DFT results

α-cristobalite SiO2(101) surface with 4.9 single silanol groups per nm², band of the Si-O stretch of O bonded to Hf and Si (mixed with the Hf-O stretch of O bonded to Hf and Si; one mode per cell) at the reacting site after the step O-Hf(OMe)3* + H2S → O-Hf(OMe)2(SH)* + MeOH (earlier: Hf(OMe)4 monomer binds at O-H and loses OMe as MeOH), cell covering 1.6 square nanometres; DFT (PBEsol) (remark: not checked against measurements; the product may have lower forms; rough, from few k-points); per-cell infrared absorption intensity summed over x and y in the surface plane 350 km/mol